Simulation summary

Within DFT-PBEsol, the (10-10) surface of ZrN (P63/mmc) (8.2 Å film) is found to have a work function of 4.0 eV. Experiment gives ZrN (Fm-3m) a work function of 3.9 eV.
iron nickel sulfide (FeNiS4) (P2/m, #10) was studied in MACE-MPA-0 (machine-learned potential), where its lowest optical phonon at the zone centre (negative if imaginary) equals 128.7 cm⁻¹.
A two-dimensional crystal of Ga2TeSe (P63mc, #186) (1L nanosheet) was studied in DFT (LDA), where its hole mass (harmonic mean over directions) equals 0.179 m_e.
The (11-20) surface of RuNiSi4 (R-3m) (5.8 Å film) was studied in DFT-PBE, where its work function equals 4.8 eV.
Within DFT-PBE, ilmenite-type CoTiO3 is found to have a formation energy of -2.1 eV per atom. Experiment gives it a formation enthalpy of -1207 kJ/mol (298 K).
MoO2Br2 (Cc) was studied in rev-vdW-DF2, where its volume equals 23 Å³ per atom.
Within DFT-PBEsol, a neutral As vacancy (VAs) (site 2 of 2) in Al5P2As3 (Imm2, #44) (periodic cell with 30 atoms) is found to have a mean outward shift of the defect site's first shell of neighbours of -0.285 Å and a largest shift of a host atom of 0.426 Å.
A Sb substitutional on Se (SbSe) (site 2 of 3) in In3GaSe3S (P3m1, #156) (with 16.7% antimony and -1.5% equibiaxial strain parallel to (0001) in the ordered crystal's frame) was studied in PBE+D3, where its calculated gap between filled and empty levels equals 0.000 eV.
Within DFT-PBE, a neutral Hf vacancy (VHf) in hafnium zirconium selenide (HfZrSe4) (I-4m2, #119) (30-atom cell, chemical potentials of the pure elements) is found to have a formation energy of 5.5 eV.
A neutral B vacancy (VB) (site 1 of 3) in hP12-WB2 (periodic cell with 48 atoms) was studied in DFT-PBEsol, where its density of states within about 0.4 eV of the Fermi level equals 0.293 states/eV per atom.
A two-dimensional crystal of niobium molybdenum sulfide (NbMoS4) (Cm, #8) (2-layer stack) was studied in PBE+D3(BJ), where its mean distance to the nearest neighbour equals 2.417 Å, its height between the outermost atoms equals 9.030 Å and its mean spacing of the layers equals 5.886 Å.
Within r2SCAN+D3(BJ), a two-dimensional crystal of NbWS2Te2 (Cm, #8) (2-layer stack) (remark: doubtful) is found to have a work function of 4.9 eV.
Within DFT-PBE, a (11-20) slab of silver indium sulfide (AgInS2) (R-3m, #166) (7.6 Å thick) is found to have a mean distance to the nearest neighbour of 2.369 Å, a distance between the film's outermost nuclei of 9.950 Å and a shortest distance between two atoms of 2.331 Å.
A neutral Sn vacancy in Cu2CoSnS4 (I-42m) (32-atom cell, from the pure elements) was studied in DFT-PBEsol, where its formation energy equals 2.1 eV.
A film, in (001) orientation, of AgCuSn intermetallic (ca. 13 Å thick, outermost tin exchanged for indium) was studied in DFT-r2SCAN, where its calculated band gap equals 0.0 eV.
Within DFT-PBE, a (001) slab of Pd2GeSi (P21/m, #11) (18.9 Å thick) is found to have a work function of 4.5 eV.
An O substitutional on N (ON) (next to 1 Al, 2 Ga and 1 Sc) in scandium gallium aluminum nitride (ScGaAl2N4) (Pm, #6) (doped with 25% O, biaxially strained by +1.6% in the (001) plane ({10-10} in parent hexagonal indices)) was studied in DFT-HSE06, where its calculated widest gap near the Fermi level equals 1.754 eV, its calculated gap between filled and empty levels equals 0.000 eV, its net spin moment of the cell equals 0.952 μB and its largest spin moment on one atom equals 0.155 μB.
Within PBEsol+D3(BJ), a two-dimensional crystal of 1T-SnSe2 (4-layer stack) is found to have an ionization energy of 5.6 eV.
Within r2SCAN+rVV10, a two-dimensional crystal of SnMoS2Se2 (Pm, #6) (1L nanosheet) is found to have a calculated band gap of 0.0 eV.
A (100) slab of titanium iridium oxide (TiIrO4) (Cmmm, #65) (6.4 Å thick) was studied in DFT-PBEsol, where its surface energy equals 1.3 J/m².
An O substitutional on N (ON) in B2NAs (C2/m, #12) (with 25% oxygen and +3% equibiaxial strain parallel to (010) in the ordered crystal's frame) was studied in LAK (remark: doubtful: the k-mesh, or the interpolation on it, may be too coarse), where its density of states within about 0.4 eV of the Fermi level equals 0.101 states/eV per atom.
yttrium gallium aluminum nitride (YGaAlN3) (P21, #4) was studied in SevenNet-0 (machine-learned potential), where its bulk modulus equals 148 GPa.
Within DFT-PBEsol, the (101) surface of Fe2B (I4/mcm) (4.8 Å film) is found to have a mean distance to the nearest neighbour of 2.040 Å, a distance between the film's outermost nuclei of 3.570 Å and a shortest distance between two atoms of 1.981 Å.
Within PET-OMAD-S (machine-learned potential), hafnium zirconium nitride (HfZrN) (Pmn21, #31) (remark: without LO-TO splitting) is found to have a highest zone-center phonon of 534 cm⁻¹.
Within DFT-r2SCAN, a (110) slab of KHg2 intermetallic (Imma, #74) (8.6 Å thick) (remark: doubtful) is found to have a mean distance to the nearest neighbour of 3.203 Å and a shortest distance between two atoms of 3.024 Å.
Within DFT-HSE06, a (11-20) slab of Mg2SSe (R3m, #160) (10.3 Å thick) is found to have an ionization energy of 6.8 eV.
SnSi2O6 (C2, #5) was studied in vdW-DF, where its volume equals 14 Å³ per atom.
Within PBE+D3(BJ), a neutral O vacancy (VO) (site 5 of 8) in zinc indium aluminum oxide (Zn2InAl3O8) (P1, #1) (28-atom cell, chemical potentials of the pure elements) (remark: doubtful: it includes the strain energy of another functional's geometry) is found to have a formation energy of 4.2 eV.
A (11-20) slab of InGaNSb (R3m, #160) (7.8 Å thick) was studied in PET-MAD-S 1.6 (machine-learned potential), where its surface energy equals 0.3 J/m².
Within DFT (LDA), a neutral Te interstitial (Te_i) in zinc telluride (ZnTe) (F-43m, #216) (Te-rich limit, 32-atom supercell) (remark: doubtful: it includes the strain energy of another functional's geometry) is found to have a formation energy of 2.0 eV.
Within DFT-PBEsol, a neutral Sn vacancy (VSn) in tin silicide (SnSi7) (P-43m, #215) (Sn-rich limit, 64-atom supercell) is found to have a formation energy of 2.9 eV.
Within DFT-PBEsol, a Fe substitutional on Mn (FeMn) in rutile-type MnF2 (on 1 of 8 sublattice sites) is found to have a calculated gap between filled and empty levels of 0.165 eV.